PBEsol gives HfZrTiN3 (No. 44) (ε_[100] = -1.5%, uniaxial) a longest center-to-vertex distance in the N coordination polyhedron of 2.278 Å and an average lateral strain of 0.403 %.
rev-vdW-DF2 predicts that Ag2HfMoF12 (No. 65) (ε_[010] = -1%, uniaxial) has a volume per atom of 15.5 Å3/atom.
r2SCAN predicts that Na3ScF6 (No. 225) has a density of 2.662 g cm⁻³, an average nearest-neighbor distance of 2.199 Å, a unit cell dimension a of 8.285 Å and an average of the 6 shortest interatomic distances from the Sc site of 1.998 Å. As measured, Na3ScF6 (β, P21/c) has a density of 2.87 g/cm³ (X-ray density, X-ray diffraction).
PBEsol predicts that Mg4SnSiO8 (P3m1) (+1% uniaxial strain along [0001]) has a static relative permittivity of 11.1.
PBE+D3(BJ) gives TiPtS4 (P2/m) a bulk elastic modulus of 46 GPa.
LDA gives CaPbZrTiO6 (No. 39) (remark: doubtful) an electron band mass of 0.75 m_e.
WC predicts that wurtzite CdS has a lowest zone-center optical phonon frequency (negative if imaginary) of 42.05 cm⁻¹.
rev-vdW-DF2 predicts that WCrTe4 (P-6m2) (-1.2% biaxial strain in the (0001) plane) has a unit cell dimension a of 3.537 Å, a lattice parameter c of 13.92 Å, a density of 8.214 g cm⁻³, an average nearest-neighbor distance of 2.703 Å, a shortest W–X distance (X in the first shell) of 2.738 Å and a longest center-to-vertex distance in the W coordination polyhedron of 2.738 Å.
PBE+U predicts that Ca6RhCr3O12 (No. 148) has a net magnetization of 0.14 μB per atom.
PBEsol predicts that Sr2BiTaO6 (No. 123) (remark: doubtful: it includes the strain energy of another functional's geometry) has an E_form of -2.45 eV per atom.
WC gives HgBeS2 (No. 186) a volume per atom of 19.3 Å3/atom.
AM05 gives Ni3N (P6322) a computed bandgap energy of 0.00 eV.
PBEsol gives SnGeSi2O8 (No. 6) a unit cell dimension a of 4.363 Å, a lattice constant b of 2.870 Å, a lattice parameter c of 8.894 Å, a density of 5.599 g cm⁻³, an average nearest-neighbor distance of 1.835 Å and an angle β between the conventional lattice vectors a and c of 90.09 deg.
PBEsol gives FeCoB2 (No. 11) ((010) in-plane biaxial strain of -1.2%) a net magnetization of 0.00 μB per atom.
PBE gives W4Hf3Si5 (No. 8) ((001) in-plane biaxial strain of -0.75%) a D(E) averaged from about 0.4 eV below to about 0.4 eV above EF of 0.498 states/eV per atom, an E_strain of 1.540 meV per atom and an average in-plane normal stress (+ tensile, − compressive) of -2.017 GPa.
PBE+SOC predicts that NbMoAs2 (No. 187) (shear strain of +1.2% between the [1-100] and [11-20] directions) has a D(E) averaged from about 0.2 eV below to about 0.2 eV above EF of 0.716 states/eV per atom.